Task: estimate the LDA on r2SCAN+rVV10 geometries result for monoclinic P21/c Hf0.5Zr0.5O2 (001) sandwiched between Ta-terminated TaN(111) electrodes under short-circuit conditions (8 cation planes thick, ordered alloy, clamped to the polar phase's lattice, twofold axis a along the polar phase's long axis, rock-salt TaN strained to fit the film, abrupt single-domain model) (remark: not checked against measurements; a band edge may be pinned at the Fermi level; an electrode reconstructed in the reference capacitor).
Answer: share of the energy relative to the polar capacitor due to the two interfaces and the electric field -0.02 J m⁻²